Calculated properties

Calculations on peracetic acid (PAA) oxidation of the Si–Si bond of the Si model cluster Si(OH)₃–SiH₂F in aqueous solution (multistep oxidation in 1 M etchant with 3 extra explicit solvent waters) with PBE0-D3(BJ)/SMD//B3LYP-D4 (remark: this method missed its lab check; the change with temperature is unreliable; a lower path may exist) yield a log10 of the Eyring rate per bond in s⁻¹ (80 °C, 1 mol/L of etchant) of 4.1.

Calculations on the aqueous cleavage of the Si-O bond of Si(CH3)(OH)2-OSi(OH)3 (a cluster model of a low-k organosilicate) by H3PO4 with H3O⁺ (3 further explicit waters, etchant at 1 mol/L, its parts already together, associative path) with r²SCAN-D4/SMD//B3LYP-D4 (remark: this method missed its lab check) yield a Gibbs energy of the product complex relative to the separated reactants (25 °C) of 23.7 kJ/mol.

With r²SCAN ΔSCF on HSE06 geometries, we obtain for a Ge atom (bonded to 4 Si at 2.40 to 2.60 Å; 2.2 Å from the defect's centre; 0.9 Å into the Si0.5Ge0.5 from the interface) at a Si vacancy (charge -2; 2.1 Å into the Si0.5Ge0.5 from the interface) in a stack of fully strained Si₀.₅Ge₀.₅ on Si(001) (remark: atoms' shifts narrowly missed their lab check; one small model of the interface) a core-level Ge 2p binding-energy shift (relative to the same atom without the defect) of -0.83 eV.

With PBEsol on rescaled r²SCAN geometries, we obtain for a freestanding [110]-oriented nanowire, 2 nm in diameter, of molybdenum disilicide (MoSi₂) (I4/mmm, No. 139) (longitudinal transport at 300 K, one 106-atom Mo₃₆Si₇₀ unit per period) (remark: not checked against measurements; functionals differ widely on its moments; its moments gain little, and may vanish with more k-points; the k-mesh may miscount a channel) a ballistic conductance of 9.16 G₀, a ballistic conductance per cross-sectional area of 0.228 ×10¹⁵ S/m², a ratio to the bulk's ballistic conductance per area of 1.87 and a ratio to the bulk's conductivity (at the same constant relaxation time) of 0.871.

With harmonic transition-state theory on RPBE//rev-vdW-DF2, we obtain for splitting of CH₂CHCH* into CH₂CH* + CH* on the mixed nitrogen/titanium-terminated TiN(100) surface a log10 of the forward rate constant in s⁻¹ (200 °C) of -7.2, a log10 of the forward rate constant in s⁻¹ (300 °C) of -3.8, a log10 of the forward rate constant in s⁻¹ (400 °C) of -1.3 and a log10 of the backward rate constant in s⁻¹ (300 °C, per site at unit coverages) of 6.6.

With ωB97M-V/SMD//B3LYP-D4, we obtain for the aqueous reaction HF + SiF3(C(SiH3)3) → SiF4 + SiH3(CH(SiH3)2) (undissociated solutes at 1 mol L⁻¹ in pure water, no explicit solvent molecules) (remark: checked against only a few measurements; the continuum hydrates HF too weakly) a Gibbs energy of reaction at 25 °C of -94.0 kJ/mol and an electronic energy of reaction of -81.8 kJ/mol.

With LAK on r²SCAN geometries, we obtain for an O atom (bonded to 1 In and 3 Zn; 2.60 Å from the defect) at interstitial H (charge -1; as H on metal; nearest metals Zn at 2.0 Å, In at 2.0 Å, Zn at 2.0 Å, Zn at 2.3 Å and Zn at 3.1 Å) in amorphous In-Zn oxide (In:Zn = 2:1) (remark: such values missed their lab check; a learned potential made the glass; it may ionize in a larger cell; usually not the lowest form at this charge) a quadrupole coupling C_Q of ¹⁷O of 2.71 MHz.

With optB88-vdW//rev-vdW-DF2, we obtain for H2O adsorbed on Al-terminated Ni2Al3(10-11) (remark: the same calculation in rev-vdW-DF2 missed its lab check) an adsorption energy (negative if bound) of -0.74 eV.

Calculations on interstitial C near the interface of Al2O3 on 4H-SiC(0001) (3.1 Å into the amorphous Al2O3 from interface 1, the Si face, (0001), of 4H-SiC against Al2O3, bonded to 1 Al + 2 O at charge +2, bonded to 4 Al at charge -4) with TASK (remark: one site in one model; a metastable level in HSE06; its depth differs with its charge; the same calculation in HSE06 missed its lab check) yield a transition level above valence band of 4H-SiC (+2/+1) of 0.72 eV and a transition level above valence band of 4H-SiC (+1/0) of 0.43 eV.

Calculations on HCOOH(ads) → HCOO(ads) + H(ads) on Ru(10-15) at a C₂H₅ precoverage of 5.9 nm⁻² (simulation cell of 1.35 nm² in the surface plane) with RPBE//rev-vdW-DF2 (remark: the layer has a lower arrangement that the search missed; the layer rearranges into a higher form than its reference, and a lower one may exist; the search may have missed a lower arrangement of the layer; any barrier to entering the layer is left out) yield an energy of the transition state relative to the gas-phase reactant of 1.18 eV.

Calculations on a Pt dopant on a Zn site (Pt_Zn) in ordered ZnSe₀.₂₅S₀.₇₅ (P-43m, No. 215) (alloy with an ordered atomic arrangement) with r²SCAN with HSE06 band edges yield a zero phonon line (hole capture at charge -1) of 1.78 eV, a relaxation energy (hole capture at charge -1) of 0.51 eV, a mean phonon energy (hole capture at charge -1) of 18 meV, a lower bound on the Huang Rhys factor (hole capture at charge -1) of 28.3, a classical barrier to nonradiative capture (hole capture at charge -1) of 0.81 eV and an emission width at 300 K (hole capture at charge -1) of 0.39 eV.

Calculations on a Zn atom (bonded to 4 O; 2.79 Å from the defect) at an O vacancy holding two H (charge +2; as one H on metal and a hydroxyl; the missing O was bonded to 4 Zn; nearest metals Zn at 1.7 Å, Zn at 2.0 Å, Zn at 2.2 Å, Zn at 2.6 Å and In at 3.1 Å) in amorphous InZnO_x (In/Zn = 1/5) with r2SCAN meta-GGA (remark: not checked against measurements; a learned potential made the glass; includes a lasting rearrangement of the glass; without the cell's charged background, about 0.2 eV higher per unit of positive charge; with the core hole its sign may differ) yield an initial-state Zn 1s binding-energy shift (relative to its element's mean in the defect-free film) of 0.06 eV and an initial-state Zn 1s binding-energy shift (relative to the same atom without the defect) of -0.08 eV.

With HSE06 hybrid DFT, we obtain for Zn on In's site next to Zn on In's site in bixbyite In2O3 (Ia-3) (charge -1, spin 1/2, on the In site with 6 O at a mean 2.18 Å and the In site with 6 O at a mean 2.19 Å, about C1 symmetry, nucleus: In with 6 O at 2.15 to 2.26 Å, 4.06 Å from the atom with the most spin) (remark: this charge is never the stable one) a quadrupole coupling eQVzz/h of ¹¹⁵In of -121 MHz, a field-gradient asymmetry η of 0.83, a net spin on the atom (in its Voronoi cell) of -0.001 electrons, a net s spin on the atom (in its PAW sphere) of -0.002 electrons, a net p spin on the atom (in its PAW sphere) of -0.001 electrons and a net d spin on the atom (in its PAW sphere) of 0.001 electrons.

With PBEsol ΔSCF on r²SCAN+rVV10 geometries, we obtain for a surface O atom (bonded to Zr, and to Ta of the adsorbate; accepting an H bond from O; 0.3 Å above the adsorbate-free surface's top heavy atom) beside the adsorbed product of the step O-H* + Ta(NtBu)(NEt2)3 → O-Ta(NtBu)(NEt2)2* + HNEt2 on hydroxylated (-111) surface of monoclinic ZrO₂ with 4.5 bridging OH groups per nm² (at a coverage of 0.75/nm²) (remark: its lab check passed, but had no case like this; the product may have lower forms) a core-level O 1s binding energy (from the vacuum level of the adsorbate-free surface, calibrated to one measured line) of 534.61 eV and a core-level O 1s binding-energy shift (relative to the substrate's own line) of -0.22 eV.

With r2SCAN meta-GGA, we obtain for Pt at the fcc Cu Σ5 (310)[001] symmetric tilt GB (solute swapped for a Cu atom 3.3 Å from the plane of the boundary, one per 0.81 nm² of boundary area) (remark: this method missed its lab check) a segregation energy from a substitutional site in bulk Cu (negative if bound) of 0.00 eV.

With HSE06 hybrid DFT, we obtain for the Sb–S complex (Sb_Ge–S_Ge) in germanium (Ge) (lowest-energy configuration for each charge state) a relaxation volume (charge +1, Fermi level at the valence band top) of 11.7 Å³, a relaxation volume (charge +1, Fermi level at the conduction band bottom) of 19.8 Å³, a slope of the formation energy with tensile biaxial strain in the (001) plane (charge +1, Fermi level at the valence band top) of -69 meV/%, a slope of the formation energy with tensile strain under uniaxial stress along [110] (charge +1, Fermi level at the valence band top, minimum over orientations) of -74 meV/% and a slope of the formation energy with tensile strain under uniaxial stress along [110] (charge +1, Fermi level at the valence band top, maximum over orientations) of 7 meV/%.